[MN15-L] LaTe₂ (lanthanum ditelluride) (space group #12), -0.75% uniaxial strain along [100]: calculated band gap = 0.69 eV
[PET-OMat-S (machine-learned potential)] ordered HgS₀.₅Se₀.₅ (space group #122): shear modulus (Hill average) = 15.57 GPa, Young's modulus (Hill average) = 41.82 GPa, elastic constant C11 = 55.36 GPa, elastic constant C12 = 38.73 GPa, elastic constant C13 = 38.75 GPa, elastic constant C33 = 55.74 GPa
[HSE06 hybrid DFT] As1 Fe5 Si1 (space group #123), -2% biaxial strain in the (001) plane: density of states within about 0.2 eV of the Fermi level = 0.290 states/eV per atom, spin polarisation near the Fermi level = -14.92 %, largest spin moment on one atom = 2.750 μB
[r2SCAN meta-GGA] Al2 Se4 Te1 (space group #87): lowest optical phonon at the zone centre (negative if imaginary) = 91.33 cm⁻¹, mean lattice thermal conductivity at 300 K = 4.633 W/(m K), lattice thermal conductivity across the c axis at 300 K = 3.846 W/(m K), lattice thermal conductivity along the c axis at 300 K = 6.208 W/(m K), mean lattice thermal conductivity at 300 K with a single isotope of each element = 4.741 W/(m K)
[DFT (PBEsol)] Al2 S1 Se2 (space group #44) (remark: without LO-TO splitting): highest zone-center phonon = 477 cm-1
[DFT-LDA] CoCuPt₈ intermetallic (space group #65) (remark: doubtful: it includes the strain energy of another functional's geometry): energy of mixing from CoPt4 and CuPt4 in the I4/mmm structure = 26.94 meV/atom
[DFT (PBEsol)] molybdenum tantalum vanadium carbide (Mo₂TaVC₂) (space group #8): bulk modulus = 257 GPa
[HSE06+D3(BJ)] S2 Se4 Sn2 Ti1 (space group #164), -1.5% biaxial strain in the (0001) plane: calculated smallest direct gap = 0.676 eV, energy relative to the unstrained cell = 5.370 meV/atom, mean in-plane stress, positive in tension = -2.531 GPa